1. Al4Ga3Ta2 (space group C2/m): DFT (r2SCAN) C_abs/V of a small sphere in water (400–700 nm) 7.2 μm²/μm³, C_abs/V of a small sphere in water (700–1350 nm) 3.1 μm²/μm³
2. Al7Ag (space group Fm-3m): DFT (r2SCAN) (remark: metallic, and in good metals electrons carry most of the heat) electronic thermal conductivity κ_e at room temperature estimated using the Wiedemann-Franz law 100 W m⁻¹ K⁻¹, B/G ratio 2.02, longitudinal sound velocity v_L 6.39 km/s, sound velocity v_T (shear mode) 3.49 km/s, average sound velocity 3.89 km/s, Θ_D 459 K, κ_min 1.2 W m⁻¹ K⁻¹
3. CoSrF6 (space group R-3): r2SCAN + SOC spin magnetisation 0.11 T
4. Y2Ba2O5 (space group C2/m): DFT (r2SCAN) B_0 107 GPa
5. SrSe2F10 (space group C2/c): r2SCAN+rVV10 strontium electric field gradient (V_zz) 3.80 ×10²¹ V/m², EFG asymmetry parameter η at the Sr site 0.95, magnitude of the Sr quadrupole coupling constant 28.0 MHz, maximum strontium nuclear quadrupole resonance (NQR) frequency 4.31 MHz, selenium electric field gradient (V_zz) -20.8 ×10²¹ V/m², EFG asymmetry parameter η at the Se site 0.05
6. Zn2CoF6 (space group C2/c): r2SCAN+U volume dependence of the magnetic moment, ∂ln m/∂ln V 0.01, incompressibility K 65.2 GPa
7. SnIrSr4 (space group C2/c): DFT (r2SCAN) nearest-neighbour bond length d(Sr–Ir) 3.10 Å, nearest-neighbour bond length d(Sr–Sn) 3.42 Å
8. Cu3Si (space group Fm-3m): DFT (r2SCAN) ε_2^inter(3 eV) 17, ε_2^inter(5 eV) 7.0
9. Al7CuLa2 (space group P4mm): DFT (r2SCAN) N_5d(E_F) of La in states/(eV·La atom) 0.38, N_4f(E_F) of La in states/(eV·La atom) 0.10, N_3d(E_F) of Cu in states/(eV·Cu atom) 0.045, N_3p(E_F) of Al in states/(eV·Al atom) 0.16
10. CrV(PO4)2F2 (space group P-1): r2SCAN+U electron occupation of the 3d subshell per chromium atom 3.9, centroid of the occupied Cr 3d PDOS (E_VBM = 0) -2.54 eV, electron occupation of the 3d subshell per vanadium atom 2.8, centroid of the occupied V 3d PDOS (E_VBM = 0) -5.34 eV, electron occupation of the 3p subshell per phosphorus atom 1.0, centroid of the occupied P 3p PDOS (E_VBM = 0) -5.94 eV
11. Y4Co3Cu (space group Pmm2): DFT (r2SCAN) ħω_p 1.56 eV, Fermi-surface rms average of v_F 1.89 ×10⁵ m/s, product of resistivity and mean free path 42.1 ×10⁻¹⁶ Ω m², lowest plasma frequency ω_p 1.43 eV, maximum plasma frequency 1.76 eV, product of resistivity and electron mean free path along the most favourable axis 37.1 ×10⁻¹⁶ Ω m²
12. LaCo13 (space group Fm-3c): DFT (r2SCAN) reflectance dip wavelength 550 nm, reflectance at the local minimum of the reflection spectrum 55 %